Calculated properties

* gas-phase reaction P(SMe)3 → P(SMe)2 + SMe: a collision-limit estimate on PBE0-D3(BJ) (remark: not checked against measurements) log10 of an upper bound on the high-pressure rate constant in s⁻¹ at 200 °C -8.7, log10 of an upper bound on the high-pressure rate constant in s⁻¹ at 300 °C -3.9, log10 of an upper bound on the high-pressure rate constant in s⁻¹ at 400 °C -0.5
* Si$_3$N$_4$ (amorphous, surface NH$_2$: 4.3 nm⁻², surface NH: 4.3 nm⁻²), etch step (*N)2SiF2 + HF(g) → (*N)SiF3 + *NH (HF breaking the Si-N back bond, with a neighbouring group of the surface as the proton's relay; once the site has reacted with 1 HF), Si site with initial bond lengths Si-F 1.59, 1.61 Å and Si-N 1.73, 1.75 Å, breaking the 1.73 Å bond, 1.16 nm² cell: HSE06-D3(BJ)//r2SCAN+rVV10 (remark: one patch of a glass that a learned potential made; one site of one small amorphous model; the surface is metastable, as it has a lower form) theoretical E$_{gap}$ (thin slab, incl. surface states, before reaction) 4.71 eV, slab valence band maximum (VBM) including surface states, relative to vacuum, before reaction -5.53 eV, LUMO level of the slab before the etch step (E$_{vac}$ = 0) -0.82 eV
* a-SiBCN (8 at.% H, Si$_{28}$B$_{24}$N$_{54}$C$_8$H$_{10}$ supercell), one He atom, lowest-energy interstitial site of one cell, centre 3.03 Å from the nearest pristine host atom, shortest contact with the host He···H 3.03 Å, static configuration: r2SCAN+rVV10 (remark: the glass is a bond-switching model) Bader charge on He -0.01 e, largest single-atom displacement of the glass network 0.01 Å, glass strain energy 0.00 eV
* electron-attachment-induced cleavage of vapor-phase SiHBrI$_2$ into neutral SiBrI$_2$ and the atomic hydrogen anion: CCSD(T)//ωB97X-D3(BJ) (remark: not checked against measurements) thermochemical onset at 0 K 2.89 eV